Within GGA-PBE, cubic Mo2Co (Fm-3m) (under an applied pressure of 6 GPa) is found to have a density of states within about 0.2 eV of the Fermi energy of 1.189 states/eV per atom and an average v_F of 3.535 10⁵ m/s.
TiNi5 (F-43m) (on the lattice of ZrNi5) was studied in r2SCAN+rVV10, where its density of states within about 0.2 eV of the Fermi energy equals 1.056 states/eV per atom.
K2HfMoO6 (P4/mmm) was studied in GGA-PBE, where its density of states within about 0.2 eV of the Fermi energy equals 0.111 states/eV per atom.
ZrHfCN (R3m) (on the lattice of TiHfCN) was studied in GGA-PBE, where its density of states within about 0.2 eV of the Fermi energy equals 0.211 states/eV per atom and its average v_F equals 9.257 10⁵ m/s.
Within vdW-DF-cx, BaIn (Pm-3m) is found to have a density of states within about 0.2 eV of the Fermi energy of 0.800 states/eV per atom and an average v_F of 5.221 10⁵ m/s.
Within GGA-PBE, rhombohedral Ni3Fe (R-3m) (+3% biaxial strain in (0001), no Poisson relaxation) is found to have a density of states within about 0.2 eV of the Fermi energy of 1.249 states/eV per atom, an average v_F of 2.617 10⁵ m/s, a spin polarisation near the Fermi level of -71.43 % and a largest single-site spin moment (m_max) of 2.606 Bohr magnetons. Experimentally, unstrained Ni3Fe (phase not stated) has an ordered moment of 2.97 μB (for Fe, ordered alloy, order about 0.9 assumed, neutron diffraction).
Within PBE+D3(BJ), trigonal Zn2Ga2Se5 (P-3m1) is found to have a density of states within about 0.2 eV of the Fermi energy of 0.261 states/eV per atom.
orthorhombic TiTaNbMo3 (Cmm2) ([001]–[010] shear strain: +1.5%) was studied in DFT-LDA, where its density of states within about 0.2 eV of the Fermi energy equals 0.894 states/eV per atom, its strain energy equals 1.125 meV per atom and its shear stress equals 1.529 GPa.
tetragonal GaSbAs2 (P-4m2) was studied in GGA-PBEsol, where its density of states within about 0.2 eV of the Fermi energy equals 0.488 states/eV per atom and its average v_F equals 5.502 10⁵ m/s.
Ga4NAs3 (P3m1) was studied in GGA-PBEsol, where its density of states within about 0.2 eV of the Fermi energy equals 0.081 states/eV per atom.
Within WC, orthorhombic PtNiGe2 (Pmn21) is found to have a density of states within about 0.2 eV of the Fermi energy of 0.345 states/eV per atom.
Within LDA+SOC, orthorhombic TiWGe2 (Pmm2) is found to have a density of states within about 0.2 eV of the Fermi energy of 0.443 states/eV per atom and an average v_F of 5.269 10⁵ m/s.
monoclinic MnFeB8 (P2/m) ([100]–[010] shear strain: +2.25%) was studied in r²SCAN, where its density of states within about 0.2 eV of the Fermi energy equals 0.160 states/eV per atom, its spin polarisation near the Fermi level equals -25.67 % and its largest single-site spin moment (m_max) equals 0.677 Bohr magnetons.
tetragonal BaLaNi2O6 (P4/mmm) was studied in GGA-PBE, where its density of states within about 0.2 eV of the Fermi energy equals 0.724 states/eV per atom, its isotropic shear modulus μ (Hill approximation) equals 78.28 GPa, its Young's modulus (Voigt–Reuss–Hill average) equals 201.6 GPa, its elastic constant C11 equals 250.5 GPa, its elastic constant C12 equals 112.4 GPa and its elastic constant C13 equals 113.3 GPa.
Within r²SCAN, tetragonal Nb3Mo3C4 (P4mm) (-1.6% (001) biaxial strain) is found to have a density of states within about 0.2 eV of the Fermi energy of 0.497 states/eV per atom, a strain energy of 12.18 meV per atom and an average in-plane stress (σ_xx + σ_yy)/2 (tensile > 0) of -9.912 GPa.
Within RPBE, cubic Mn3Ge (Pm-3n) (+2% axial strain in the [001] direction) is found to have a density of states within about 0.2 eV of the Fermi energy of 1.387 states/eV per atom, a spin polarisation near the Fermi level of 42.01 % and a largest single-site spin moment (m_max) of 1.173 Bohr magnetons. Measurements on unstrained Mn3Ge (D0_19, P63/mmc) find an ordered moment of 2.4 μB (for Mn, 77 K, composition Mn3.4Ge).